The V$_{Si}$-P$_{Si}$ complex in alpha-quartz SiO$_{2}$ (P3$_{2}$21, no. 154) (charge -3, C1 symmetry) was studied in r2SCAN (remark: further local modes may be missing), where its minimum P-O bond distance at the defect site equals 1.449 Å and its net integrated spin magnetization equals 0 μ_B.